Simulation summary

* Sc₄Sb₂AsTe [P2/m], Co dopant on an As site (Co_As), site fraction 1/4: HSE12s density of states N(E) averaged over approximately EF ± 0.4 eV 0.243 states/eV per atom
* W₂Mn₄GeSi [P4/mmm]: HSEsol density of states N(E) averaged over approximately EF ± 0.4 eV 0.181 states/eV per atom
* Pt₂Se₃Te [Pm], Bi dopant on a Te site (Bi_Te), site fraction 1/4: r²SCAN density of states N(E) averaged over approximately EF ± 0.4 eV 0.232 states/eV per atom
* Hf2Nb2VC5 [R3m]: SCAN+rVV10 density of states N(E) averaged over approximately EF ± 0.4 eV 0.324 states/eV per atom
* CsCl-type RhAl, Ru dopant on an Al site (Ru_Al), with 3.12% ruthenium: HSE06 density of states N(E) averaged over approximately EF ± 0.4 eV 0.213 states/eV per atom
* Sr₃CaAl₈ [P3m1], Pb dopant on an Al site (Pb_Al) (site 1 of 4), site fraction 1/24: optB88-vdW density of states N(E) averaged over approximately EF ± 0.4 eV 0.488 states/eV per atom
* V₈Ga₂PbSi [I4/mmm]: PBEsol density of states N(E) averaged over approximately EF ± 0.4 eV 0.766 states/eV per atom, V₄GaPb–V₄GaSi mixing energy (P4/mmm endmembers as reference) 45.27 meV/atom
* Co₃PtAl₄ [P4/mmm]: PBEsol density of states N(E) averaged over approximately EF ± 0.4 eV 0.483 states/eV per atom
* Nb2V2C3 [C2/m], Cr substituting for V, 16.7% Cr: PBEsol density of states N(E) averaged over approximately EF ± 0.4 eV 0.496 states/eV per atom
* Co2AlSi2 [P-3m1], Sn substituting for Al, 1 in 9: r2SCAN+SOC density of states N(E) averaged over approximately EF ± 0.4 eV 0.310 states/eV per atom
* Zr4PtGa [P4/mcc]: r²SCAN density of states N(E) averaged over approximately EF ± 0.4 eV 1.129 states/eV per atom
* Sr₂CaPt₇Al₂ [C2/m]: HSE06 density of states N(E) averaged over approximately EF ± 0.4 eV 0.289 states/eV per atom